DFT results

[DFT (r2SCAN)] amorphous InGaZnO4 of low density (4.75 g/cm³), O atom (bonded to 2 In and 1 Zn; 3.60 Å from the defect) at an O vacancy holding one H (charge +1; as H on metal; the missing O was bonded to 1 In, 1 Ga and 2 Zn; nearest metals Zn at 1.7 Å, Zn at 1.9 Å, Ga at 2.2 Å, In at 2.5 Å and Zn at 3.1 Å) (remark: such values missed their lab check; a learned potential made the glass): ¹⁷O C_Q = -5.37 MHz, EFG tensor asymmetry = 0.78
[r²SCAN + harmonic transition-state theory] a Si dangling bond (backed by three O) near the interface of SiO2 on Si0.75Ge0.25(110) strained to Si, 4.3 Å into the amorphous SiO2 from interface 2, total charge 0, reaction: Si• + HF → Si-F + H (remark: one path at one site in one model; only H's modes are counted; no tunnelling; not checked against measurements): forward H/D kinetic isotope effect at 125 °C = 4.6, forward H/D kinetic isotope effect at 400 °C = 2.6, kinetic isotope effect on the reverse rate constant, kH/kD, at 125 °C = 0.9, kinetic isotope effect on the reverse rate constant, kH/kD, at 400 °C = 1.2